Simulation summary

amorphous Ga-Zn oxide (Ga:Zn = 1:1), O atom (neighbours Ga at 1.89 Å (which has 4 O), Zn at 2.02 Å (3 O), Ga at 2.04 Å (4 O), Zn at 2.19 Å (4 O); 2.15 Å from the defect) at an O vacancy (charge +1; the missing O was bonded to 1 Ga and 2 Zn; nearest metals Ga at 1.6 Å, Zn at 1.9 Å, Zn at 1.9 Å, Zn at 3.4 Å and Zn at 3.5 Å) by r2SCAN (remark: not checked against measurements; a learned potential made the glass; this form is never the stable one in HSE06) -> ¹⁷O isotropic hyperfine coupling constant -75.8 MHz, ¹⁷O HFC tensor principal value of least magnitude -67.1 MHz, principal ¹⁷O hyperfine coupling constant of intermediate magnitude -67.4 MHz, principal ¹⁷O hyperfine coupling constant of largest magnitude -92.8 MHz